Calculated properties

carbon on the oxygen site near the interface of a-Al2O3 on a-InGaZnO4, at a depth of 1.2 Å in amorphous InGaZnO4 from interface 1; DFT (r2SCAN) (remark: one site in one model; shallow levels aren't counted; includes a wider rearrangement of the stack); equilibrium charge state over the entire bandgap of amorphous InGaZnO4 4 e
a-In–Ga–Zn–O with cation ratio In:Ga:Zn = 10:1:1, In atom (bonded to 5 O; to 6 O without the defect; 2.33 Å from the defect) at an O vacancy holding one H (charge +1; as H on metal; the missing O was bonded to 3 In; nearest metals In at 2.0 Å, In at 2.3 Å, In at 2.4 Å, In at 3.1 Å and In at 3.6 Å); DFT (r2SCAN) (remark: not checked against measurements; a learned potential made the glass; without the cell's charged background, about 0.2 eV higher per unit of positive charge; with the core hole its sign may differ); In 1s binding energy shift without final-state effects, relative to the In average in the defect-free film 0.58 eV; initial-state contribution to the In 1s binding energy shift, referenced to the same atom with no defect present 0.30 eV
the gas-phase dissociation MeCHO⁺ → CH2CHO + H⁺, parent molecule: acetaldehyde; ωB97M-V//ωB97X-D3(BJ) (remark: not checked against measurements); D(0 K) 7.41 eV
oxygen vacancy (V_O) in low-density amorphous InGaZnO4 (ρ = 4.75 g/cm³), 168-atom cell, configuration 1, Fermi energy at the conduction band edge, ½O2 reference; HISS (remark: a learned potential made the glass; not checked against measurements); formation energy at the most stable site in charge state +2 3.91 eV; formation energy at the most stable site in charge state 0 2.72 eV
P42/mnm SnO2 containing 5.7×10²⁰ F atoms/cm³ in place of 1.04% of the O atoms, periodic dopants in charge state q = 0, undoped lattice parameters from r2SCAN, w/o SOC; TASK on r²SCAN geometries (remark: not checked against measurements); rigid-band Fermi level above the CBM of the pristine host at the same electron density 0.827 eV; rigid-band density of states at the Fermi level of the undoped host at the same electron concentration 1.2e+21 per eV per cm³
disilicon dinitride oxide (Cmc21, #36), V_Si-F_O pair, energetically preferred configuration in each charge state; DFT (r2SCAN) (remark: the supercell may bias an open shell's anisotropy; not checked against measurements); ∂E^f/∂ε_biax, (001) plane, tensile ε > 0, q = -1, E_F = VBM -81 meV/%; dE_f/dε (uniaxial stress ∥ [100], tensile ε > 0, q = -1, E_F = E_VBM) -69 meV/%
monoclinic hafnia (P21/c, #14), C_i, charge +1, spin 1/2, about C1 symmetry, nucleus: Hf with 7 O at 2.07 to 2.22 Å and 1 C at 2.39 Å, 2.39 Å from the atom with the most spin; hybrid DFT (HSE06); Voronoi atomic spin population ρ 0.076 electrons; atomic p spin population ρ_p (PAW sphere) 0.001 electrons; d-orbital spin population in the atom's PAW sphere 0.067 electrons
aqueous cleavage of the Si-O bond of Si(OSi(OH)3)(OH)2-OSi(OH)3 (a cluster model of SiO2) by H3PO4, 3 additional explicit water molecules, 1 M etchant, associative mechanism; B3LYP-D4/C-PCM (remark: this method missed its lab check); free-energy increase ΔG at 25 °C between the two states identified by ωB97M-V as setting the barrier 52.8 kJ mol⁻¹
surface decomposition of Al(CH3)Br* to Al(CH3)* + Br* on the Al termination of Al3Ti(110); optB88-vdW//rev-vdW-DF2 (remark: the same calculation in rev-vdW-DF2 missed its lab check; the top lies below the separated reactants or products); E_a from the adsorbed reactant 0.14 eV
SiH2(NMe2)2 adsorbed on fluorinated α-Al2O3(0001), with 15.3 bridging F per nm², associative (non-dissociative) adsorption at 0.73 nm⁻²; r²SCAN+rVV10; minimum non-bonding separation of adsorbate N from surface Al 3.50 Å; maximum adsorption-induced Si–N bond length change 0.017 Å; maximum adsorption-induced Si–H bond length change -0.010 Å
the reactant complex of the gas-phase protolysis CoCl2 + N2H4 → Co(NH2NH)Cl + HCl, quartet; ωB97M-V//ωB97X-D3(BJ) (remark: not checked against measurements); ΔH(298 K) relative to separated reactants -120.9 kJ mol⁻¹
the gas-phase protolysis ZnCl2 + H2O2 → Zn(OOH)Cl + HCl; r²SCAN-D4//ωB97X-D3(BJ); 298 K reaction enthalpy 83.6 kJ mol⁻¹
gaseous BMe2(SMe), name: (methanethiolato)dimethylborane; ωB97M-V without VV10//ωB97X-D3(BJ) (remark: not checked against measurements); mean static electronic polarizability ⟨α⟩ 11.2 Å3
a-In–Ga–Zn–O with cation ratio In:Ga:Zn = 2:1:2, O atom (neighbours Ga at 1.84 Å (which has 4 O), Zn at 2.09 Å (4 O), In at 2.23 Å (6 O), In at 2.30 Å (6 O)), non-defective cell, melt-quench realization 4, spectrum broadened by 1 eV, photon energies calibrated using the experimental ZnO peak; r²SCAN with half a core hole (remark: not checked against measurements; a learned potential made the glass); oxygen K-edge photoabsorption cross section at peak 1 of 4 1.11 Mb; X-ray absorption cross-section σ at the 2nd of 4 O K-edge peaks 0.93 Mb; peak absorption cross section σ_peak at the oxygen K edge (3rd peak out of 4) 0.76 Mb; cross section at the 4th of 4 maxima in the O K-edge XANES 0.53 Mb
amorphous Si3N4 surface with 4.3 NH2 nm⁻² and 4.3 NH nm⁻², reaction NH2* + PhCOOH → C7H5O2* + NH3 (PhCOOH = benzoic acid), surface cell area 1.16 nm², p = 10 Pa; transition-state theory on optB88-vdW//r²SCAN+rVV10 (remark: not checked against measurements; its edge-sharing tetrahedra may be unusually reactive; one patch of a glass that a learned potential made; the slab has a lower form); E_a for desorption of the gaseous product (Arrhenius, 250 °C) 0.24 eV; common logarithm of k_des in s⁻¹ for the volatile product at 250 °C 12.7
the gas-phase ligand exchange Si(OCH3)4 + AlH3 → SiH(OCH3)3 + AlH2(CH3O); PBE0-D3(BJ)//ωB97X-D3(BJ) (remark: not checked against measurements); 298 K reaction enthalpy -17.0 kJ mol⁻¹